Q: What does r2SCAN+rVV10 give for Fr3Pu2Cl8 (P-1)?
A: The electron DOS effective mass is 7.6 m_e, the effective density of states in the conduction band at 300 K is 5.3e+20 cm^-3, the energy offset of the next same-spin conduction band is 0.16 eV, the energy offset to the CBM of the other spin channel is 1.07 eV, the density of states effective mass of holes is 13 m_e and the effective valence band density of states (300 K) is 1.1e+21 cm^-3.

Task: estimate the r2SCAN+U result for Sr2V3O8 (C2/m).
Answer: electron DOS effective mass 1.8 m_e, effective density of states in the conduction band at 300 K 6.1e+19 cm^-3, energy offset of the next same-spin conduction band 0.33 eV, energy offset to the CBM of the other spin channel 0.68 eV, hole effective mass m_p* 8.1 m_e and density of states effective mass of holes 9.2 m_e